First-principles data

PaSe2Br (#11) by HSE06 -> calculated least direct gap 1.15 eV
NaTl2LuF6 (#51) by HSE06 -> calculated least direct gap 4.67 eV
Zn2SiSe4 (#121) by HSE06 -> calculated least direct gap 3.21 eV, density 4.62 g/cm³, energy above competing phases 22 meV/atom
TlAlSe2 (#140) by HSE06 -> calculated least direct gap 1.13 eV, density 6.03 g/cm³, energy above competing phases 17 meV/atom
1T-zirconium disulfide by HSE06 -> calculated least direct gap 2.39 eV
KLaThTe4 (I212121) by HSE06 -> calculated least direct gap 1.73 eV
antifluorite potassium hexachloroplatinate (#225) by HSE06 -> calculated least direct gap 3.16 eV
NaLaS4 (#97) by HSE06 -> calculated least direct gap 2.81 eV
KBaNbSe4 (#11) by PBE -> calculated least direct gap 1.72 eV
TaNbS2Br2 (#8) by HSE06 -> calculated least direct gap 1.12 eV
LiBeVO4 (#24) by r2SCAN+U -> calculated least direct gap 3.30 eV
LaSeI (#166) by HSE06 -> calculated least direct gap 3.49 eV